{"formula": "conversion of the ring species cyclo[CCH2CH2CHCHCHCH2CH]* to cyclo[CCH2CH2CCHCH2CHCH]* with release of H* onto Ir(100)", "xc": "harmonic transition-state theory on rev-vdW-DF2", "remark": "this method missed its lab check on barriers", "log10 of the forward rate constant in s⁻¹ (200 °C)": 10.7, "log10 of the forward rate constant in s⁻¹ (300 °C)": 11.0, "log10 of the forward rate constant in s⁻¹ (400 °C)": 11.3, "log10 of the backward rate constant in s⁻¹ (300 °C, per site at unit coverages)": 6.4}
{"formula": "an adlayer of atomic P on Al/Cu-terminated η2-CuAl(001) (axes b < c < a)", "case": "1.23 nm² cell", "xc": "optB88-vdW//rev-vdW-DF2", "remark": "not checked against measurements; the surface itself rearranges; lies above a mixture of thinner and denser layers in rev-vdW-DF2; may be far too high, as forms that rebuild the surface were set aside", "mean formation energy per adsorbate (12.2 per nm², against PH3(g) and H2(g)) [eV]": -0.48}
{"formula": "carbon substituting for oxygen together with added hydrogen near the amorphous SiO2/amorphous InGaZnO4 interface", "case": "1.2 Å deep in a-SiO2, measured from interface 1", "xc": "TASK", "remark": "one site in one model; a metastable level in HSE06; its depth differs with its charge; the same calculation in HSE06 missed its lab check", "transition level above valence band of amorphous InGaZnO4 (+1/0) [eV]": 0.95}
{"formula": "monoclinic ZrO2", "sg": "P21/c", "case": "F on O's site next to Nb on Zr's site, charge 0, spin 1, on the O site with 3 Zr at a mean 2.09 Å, about C1 symmetry, nucleus: O with 2 Zr at 2.04 to 2.07 Å and 1 Nb at 2.13 Å, 2.13 Å from the atom with the most spin", "xc": "HSE", "isotropic ¹⁷O hyperfine coupling a [MHz]": 1.11, "axial ¹⁷O hyperfine coupling b (A∥ = a + 2b) [MHz]": -1.09, "quadrupole coupling eQVzz/h of ¹⁷O [MHz]": 0.74, "field-gradient asymmetry η": 0.49, "net spin on the atom (in its Voronoi cell) [electrons]": 0.036, "net p spin on the atom (in its PAW sphere) [electrons]": 0.002}
{"formula": "elementary step SiH3Cl* → SiH3* + Cl* on the Cl-precovered (9.5 per nm²) Si-terminated NiSi2(111) surface", "case": "simulation cell of 1.15 nm² in the surface plane", "xc": "RPBE//rev-vdW-DF2", "remark": "the surface itself rearranges; the layer rearranges into a higher form than its reference, and a lower one may exist", "reverse activation barrier from the separately adsorbed products [eV]": 1.59, "energy of the transition state relative to the gas-phase reactant [eV]": 4.33}
{"formula": "3C-SiC", "case": "Zn_Si defect, charge state -2", "xc": "PBEsol (partly with r2SCAN force constants) + T-matrix", "remark": "not checked against measurements; the defect's scattering is probably a little low; a charged defect's resonance can depend on the cell's size", "lowest resonant phonon-scattering frequency (sharp or broad, from the scattering phase shifts) [THz]": 5.2}
{"formula": "bare rutile TiO2(110)", "case": "ordered monolayer of the carboxylic acid C7H6O2 (R-COOH → RCOO* + H*, R = phenyl, H* on a surface anion)", "xc": "BEEF-vdW on rev-vdW-DF2 geometries", "remark": "this kind of calculation missed its lab check; sensitive to the slab's thickness; at one density or more, not every molecule is bonded to the surface; at one density or more, protons moved, so the layer isn't quite the equation's product", "packing density with the lowest energy per molecule (out of 2.61, 3.49 and 5.23) [molecules/nm²]": 2.61}
{"formula": "In-Ga-O in the amorphous phase (In:Ga at. ratio 1:5)", "case": "In atom (bonded to 5 O; 3.01 Å from the defect) at interstitial H (charge -1; as a hydroxyl; nearest metals Ga at 2.6 Å, Ga at 2.6 Å, Ga at 2.8 Å, Ga at 2.8 Å and In at 3.0 Å)", "xc": "LAK on r2SCAN geometries", "remark": "such values missed their lab check, which had only other elements; a learned potential made the glass; the structure isn't a minimum in HSE06; metals trap two of the electrons, and in HSE06 such forms are almost never as stable as charge +1; includes a lasting rearrangement of the glass; the sign means little, as η is near 1", "quadrupole coupling C_Q of ¹¹⁵In [MHz]": -71}
{"formula": "amorphous In-Zn oxide (In:Zn = 1:5)", "case": "O atom (bonded to 4 Zn; 3.78 Å from the defect) at an O vacancy holding one H (charge -1; as H on metal; the missing O was bonded to 1 In and 3 Zn; nearest metals Zn at 1.8 Å, Zn at 2.0 Å, Zn at 2.2 Å, In at 2.7 Å and Zn at 3.0 Å)", "xc": "LAK on r2SCAN geometries", "remark": "such values missed their lab check; a learned potential made the glass; it may ionize in a larger cell; metals trap two of the electrons, and in HSE06 such forms are almost never as stable as charge +1; includes a lasting rearrangement of the glass", "quadrupole coupling C_Q of ¹⁷O [MHz]": 2.88}
{"formula": "CH3NC(CH3)NCH2* → CH3NC(CH3)NCH* + H* on the Al-terminated NiAl(100) surface", "xc": "rev-vdW-DF2", "remark": "this method missed its lab check", "activation barrier from the adsorbed reactant [eV]": 1.04, "energy of the transition state relative to the gas-phase reactant [eV]": -3.21}
{"formula": "Si-centred dangling bond with O₂Si back-bonds near the interface of SiO2 grown on Si(110)", "case": "1.4 Å into the amorphous SiO2 from interface 1, total charge 0, reaction: among the atoms of Si• + H2S, a step that breaks S-H and forms Si-H", "xc": "r2SCAN+rVV10", "remark": "one path at one site in one model; a more direct path may be much lower; not checked against measurements", "energy of the transition state relative to the neutral dangling bond alone and H2S in the gas [eV]": 0.43}
{"formula": "amorphous In-Ga-Zn oxide (In:Ga:Zn = 2:1:1)", "case": "O atom (bonded to 1 In, 1 Ga and 1 Zn; 3.94 Å from the defect) at an O vacancy (charge +2; the missing O was bonded to 1 In and 2 Ga; nearest metals Ga at 1.7 Å, Ga at 2.2 Å, In at 2.3 Å, Zn at 3.1 Å and In at 3.3 Å)", "xc": "HSE06 on r2SCAN geometries", "remark": "such values missed their lab check; a learned potential made the glass; includes a lasting rearrangement of the glass", "quadrupole coupling C_Q of ¹⁷O [MHz]": 6.16}
{"formula": "vapor-phase conversion of HfF4 and BBr3 into HfBrF3 and BBr2F by exchange of ligands", "xc": "transition-state theory with Eckart tunneling on PBE0-D3(BJ)//ωB97X-D3(BJ)", "remark": "not checked against measurements; part of the path wasn't followed, so the barrier may be higher; overstated, as the saddle lies below the reactants", "log10 of the rate constant in cm³ molecule⁻¹ s⁻¹ (100 °C, high-pressure limit)": -13.8, "log10 of the rate constant in cm³ molecule⁻¹ s⁻¹ (200 °C, high-pressure limit)": -13.9, "log10 of the rate constant in cm³ molecule⁻¹ s⁻¹ (300 °C, high-pressure limit)": -13.9, "log10 of the rate constant in cm³ molecule⁻¹ s⁻¹ (400 °C, high-pressure limit)": -13.9}
{"formula": "reactant complex of the gas-phase abstraction Al(CH3CH(CH3)O)(CH3)2 + H → Al(CH3CH(CH2)O)(CH3)2 + H2", "case": "spin doublet", "xc": "ωB97X-D3(BJ)", "C-H distance (bond that the reaction breaks) [Å]": 1.10, "C-H Mayer bond order (bond that the reaction breaks)": 0.97, "H-H distance (bond that the reaction forms) [Å]": 3.76, "H-H Mayer bond order (bond that the reaction forms)": 0.00}
{"formula": "InGaAs2", "case": "struck Ga lattice atom, zinc blende with CuAu-type order, bonded to 4 As, 144-atom cell at 0 K, knock-on along [-0.75 1 0.93], 65° off the nearest bond, miss distance 2.0 Å at the In atom 3.6 Å ahead, one trajectory, 8.29 eV recoil", "xc": "r²SCAN", "remark": "not checked against measurements", "energy stored in the relaxed damage [eV]": 4.65}
{"formula": "bixbyite In2O3", "sg": "Ia-3", "case": "Hf on In's site next to Mg on In's site, charge +1, spin 1/2, on the In site with 6 O at a mean 2.18 Å and the In site with 6 O at a mean 2.19 Å, about C1 symmetry, nucleus: In with 5 O at 2.09 to 2.19 Å, 2.58 Å from the atom with the most spin", "xc": "HSE", "remark": "the isotropic part lacks core polarization", "isotropic ¹¹⁵In hyperfine coupling a [MHz]": -215, "axial ¹¹⁵In hyperfine coupling b (A∥ = a + 2b) [MHz]": 1.70}
{"formula": "gaseous Mo(SiCl3)I3", "xc": "ωB97X-D3(BJ)", "dipole moment [D]": 2.70}
{"formula": "aminated monoclinic HfO2(001), with 3.8 bridging NH2 and 3.8 bridging OH per nm²", "case": "surface Hf atom (bonded to 5 O and N, and to O of the adsorbate; 1.3 Å below the adsorbate-free surface's top heavy atom) beside reacted W(CO)6 (turned into C6H2NO6W (with NH2 from the slab, on Hf)), coverage 0.95 per nm²", "xc": "r2SCAN ΔSCF on r2SCAN+rVV10 geometries", "remark": "its lab check passed, but had no case like this; the surface is metastable, as it has a lower form; its calibration, in a metal, may not carry over; other products may be lower; less sure for a transition metal in a compound", "core-level Hf 4f7/2 binding energy (from the vacuum level of the adsorbate-free surface, calibrated to one measured line) [eV]": 20.64}
{"formula": "N_S-doped HfS2 (P-3m1) at 1.04% site fraction, 3.1×10²⁰ N/cm³", "case": "layered bulk, periodic dopants (q = 0), undoped r2SCAN+rVV10 cell, w/o SOC", "xc": "TASK on r2SCAN+rVV10 geometries", "remark": "not checked against measurements", "shift of the valence band edge on doping (aligned at the host's cores) [eV]": 0.014, "spectral weight kept by the valence band edge [%]": 96, "share of the valence band edge on N [%]": 0.2, "shift of the conduction band edge on doping (aligned at the host's cores) [eV]": 0.026, "spectral weight kept by the conduction band edge [%]": 93, "share of the conduction band edge on N [%]": 0.0}
{"formula": "amorphous In-Ga-Zn oxide (In:Ga:Zn = 1:4:1)", "case": "O atom (bonded to 1 In, 1 Ga and 1 Zn; 3.96 Å from the defect) at interstitial H (charge +1; as a hydroxyl; nearest metals Ga at 2.4 Å, Zn at 2.5 Å, In at 2.6 Å, In at 2.8 Å and Zn at 3.4 Å)", "xc": "HSE06 on r2SCAN geometries", "remark": "such values missed their lab check; a learned potential made the glass", "quadrupole coupling C_Q of ¹⁷O [MHz]": 5.73}
{"formula": "the aqueous cleavage of the Ge-O bond of Ge(OH)3-OGe(OH)3 (a cluster model of GeO2) by water", "case": "2 further explicit waters, in pure water, associative path", "xc": "ωB97M-V/SMD//B3LYP-D4", "remark": "this method missed its lab check", "Gibbs energy of the reactant complex relative to the separated reactants (25 °C) [kJ/mol]": 6.7, "Gibbs energy of the first transition state relative to the separated reactants (Ge-O forms, 25 °C) [kJ/mol]": 29.6, "Gibbs energy of the first intermediate relative to the separated reactants (adduct, 25 °C) [kJ/mol]": 25.0, "Gibbs energy of the second intermediate relative to the separated reactants (adduct, 25 °C) [kJ/mol]": 59.5, "Gibbs energy of the product complex relative to the separated reactants (25 °C) [kJ/mol]": 10.7}
{"formula": "the reaction CH3CH(CH3)OH* → CH3CH(CH2)OH* + H* on Mo(110) precovered with 2.7 CH2CHCH2 per nm²", "case": "1.12 nm² cell", "xc": "rev-vdW-DF2", "C-H distance in the transition state (breaking bond) [Å]": 1.51, "magnitude of the transition state's imaginary frequency (rigid slab) [cm-1]": 1012, "net Bader charge on the adsorbate in the transition state [e]": -0.42, "zero-point correction to the forward barrier [eV]": -0.17}
{"formula": "monoclinic GaAl7N8", "sg": "Cm", "case": "Gd_Al defect, chemically ordered alloy, 2a site, 4 N neighbors, mean bond length 1.90 Å", "xc": "r²SCAN", "distance from the Gd atom to its nearest neighbour, N (charge +1) [Å]": 2.17, "displacement of the Gd atom from the lattice site (charge +1) [Å]": 0.17, "distance from the Gd atom to its nearest neighbour, N (charge 0) [Å]": 2.19, "displacement of the Gd atom from the lattice site (charge 0) [Å]": 0.05}
{"formula": "H-terminated Si0.5Ge0.5(100)-(2×1) (one H per dimer atom)", "case": "band of the Ge-H stretch of GeH bonded to three Si (one mode per cell) at the reacting site after the step Si-H* + Hf(NEtMe)4 → Si-Hf(NEtMe)3* + HNEtMe, lateral cell size 1.2 nm²", "xc": "GGA-PBEsol", "remark": "not checked against measurements; one random arrangement of the alloy; the product may have lower forms; rough, from few k-points", "infrared intensity (per cell, summed over both in-plane directions) [km/mol]": 39}
{"formula": "H-passivated Ge(001)-(2×1)", "case": "reaction Si2H6(g) + H* → Si2H5* + H2(g) (exchange with a surface group; the molecule's Si atom gives one of its own H atoms to the leaving group, and takes the surface's) at a surface Sn atom next to Ge, 2.56 nm² slab cell", "xc": "r2SCAN+rVV10", "remark": "not checked against measurements", "adsorption energy before reaction (negative if bound) [eV]": -0.35, "reaction energy (from the separated reactants to the separated products) [eV]": -0.54, "reaction energy (from the separated reactants to the adsorbed products, before desorption) [eV]": -0.59, "desorption energy of the gaseous product [eV]": 0.05}
{"formula": "phosphorus at the coincidence-lattice interface of iridium (111) with the nitrogen-terminated (0001) face of WC-type TaN", "case": "substituting on the most compressed Ir site, one solute atom per 1.02 nm², matched at 16:13 surface cells, rotated by 13.9°, TaN strained by 2.7% and 2.7%", "xc": "r²SCAN", "remark": "not checked against measurements; an idealized interface, with no sites tried inside the TaN", "segregation energy from a substitutional site in bulk Ir (negative if bound) [eV]": -1.55}
{"formula": "Ni substitutionals on Ti sites at the (113) TB in C54 TiSi2", "case": "areal solute density 2.79 atoms/nm², lattice parameters ordered a < b < c", "xc": "LAK + Landauer transport", "remark": "the same calculation in r2SCAN missed its lab check on pure metals' clean boundaries; the solute changed the boundary's structure; may not be converged", "specific resistance added to the clean boundary's [fΩ m²]": 0.060, "specific resistance [fΩ m²]": 1.72, "mean electron reflection probability [%]": 50.9, "Landauer conductance per area [×10¹⁵ S/m²]": 0.2966}
{"formula": "tetragonal TiTaN2", "sg": "I41/amd", "case": "bound O–vacancy pair, with the vacancy on the Ti site,, O next to 1 Ti and 2 Ta and 3 N, including the vacancy's formation, O taken from H2O with release of H2, removed Ti referred to the pure element", "xc": "r²SCAN", "remark": "not checked against measurements; the real crystal is probably full of vacancies, unlike this ideal one", "solution energy (without zero-point energy) [eV]": 3.40, "solution energy (with zero-point energy) [eV]": 3.21}
{"formula": "Ga_As defect near the interface between Al2O3 and As-terminated GaAs(001)", "case": "9.4 Å into the GaAs from interface 2, the lower As-terminated (001) face of GaAs against Al2O3, at a site bonded to 4 Ga", "xc": "HSE", "remark": "one site in one model; one charge is only metastable; not converged with the cell's size; this method missed its lab check", "vertical level above valence band of GaAs (charge +2 to +1) [eV]": 0.01, "relaxation energy after the vertical transition (charge +2 to +1) [eV]": 0.25, "mass-weighted displacement ΔQ between the charge states (+2/+1) [amu^½ Å]": 3.2}
{"formula": "otherwise H-terminated AlN(0001)", "case": "reaction NH3(g) + C2H5* → NH2* + C2H6(g) (exchange with a surface group; the molecule's H atom bonds to the surface group's C atom, and the rest of the molecule stays on the surface) at a surface Al atom, 0.75 ML H coverage, H on an adjacent Al, 1.00 nm² surface cell", "xc": "rev-vdW-DF2//r2SCAN+rVV10", "remark": "not checked against measurements; a higher saddle may lie on the way; the barrier may be largely the molecule's release from another site", "activation barrier (from the adsorbed state) [eV]": 1.33, "transition-state energy (relative to the separated reactants) [eV]": -1.01, "reverse barrier (from the adsorbed products) [eV]": 0.93}
{"formula": "hexagonal Be", "sg": "P63/mmc", "case": "tensile axis ∥ [10-10], all other σij = 0", "xc": "r²SCAN", "volume change (at 15% tensile strain) [%]": 13.6, "volume change (at 17.5% tensile strain) [%]": 15.7, "volume change (at 20% tensile strain) [%]": 17.5, "volume change (at 22.5% tensile strain) [%]": 19.2, "volume change (at 25% tensile strain) [%]": 21.1, "volume change (at 27.5% tensile strain) [%]": 22.8}
{"formula": "SiFI* → SiF* + I* on the Si-terminated Mo5Si3(110) surface", "xc": "RPBE//rev-vdW-DF2", "activation barrier from the adsorbed reactant [eV]": 0.37}